Q: What does PBE give for tetragonal KVO2 in I-42d, no. 122?
A: The density is 3.15 g/cm³, the cohesive energy is 5.07 eV/atom and the states at Fermi level is 0.23 per eV per atom.

Q: What does r2SCAN give for Sr3Ga2O5Cl2 in I4/mmm?
A: The density is 4.99 g/cm³, the energy above competing phases is 39 meV/atom and the cohesive energy is 4.97 eV/atom.

Task: estimate the PBE result for tetragonal Li9Al in P4/mmm, no. 123.
Answer: density 0.78 g/cm³, cohesive energy 1.82 eV/atom and states at Fermi level 0.45 per eV per atom

Q: What does r²SCAN+rVV10 give for rhombohedral Ac2NiPdO6 in R-3, no. 148?
A: The density is 9.46 g/cm³, the energy above competing phases is -27 meV/atom and the cohesive energy is 5.83 eV/atom.